Simulation summary

amorphous InGaZnO4 (cooled at 270 K/ps), Ga atom (bonded to 4 O; to 5 O without the defect; 2.36 Å from the defect) at an O vacancy holding two H (charge 0; as two H on metals; the missing O was bonded to 2 In and 2 Ga; nearest metals Ga at 1.8 Å, In at 2.1 Å, Ga at 2.4 Å, In at 2.5 Å and In at 3.6 Å) by HSE06 on r2SCAN geometries (remark: such values missed their lab check; a learned potential made the glass) -> ⁷¹Ga quadrupolar coupling constant C_Q -15.7 MHz